Simulation summary

tetragonal Sn (110)/rhombohedral Ni3S2 (10-11) interface; r²SCAN+rVV10; work of separation 1.25 J/m^2; shortest interfacial contact distance 2.57 angstrom; contact potential -0.136 eV